crystal, case, theory, remark, result
2H-molybdenum diselenide, K_i, HSE06 hybrid DFT, -, K–Se nearest-neighbour bond length for charge +1 2.76 Å
am-Ta2O5 with a surface OH concentration of 4.7 per nm², "Ta atom (in C8H19N2Ta; bonded to 2 N, and to 2 O of the surface) of the adsorbed product of the step O-H* + O-Ta(NtBu)(NEt2)2* → (O)2Ta(NtBu)(NEt2)* + HNEt2 (earlier: Ta(NtBu)(NEt2)3 binds at O-H and loses NEt2 as HNEt2), coverage = 0.79/nm2", PBEsol ΔSCF on r²SCAN+rVV10 geometries, "its lab check passed, but had no case like this; one small patch, and a learned potential made the glass; the surface is metastable, as it has a lower form; its calibration, in a metal, may not carry over; the product may have lower forms; less sure for a transition metal in a compound", "EB(Ta 4f7/2) (adsorbate-free surface E_vac = 0, calibrated to one experimental line) 28.56 eV"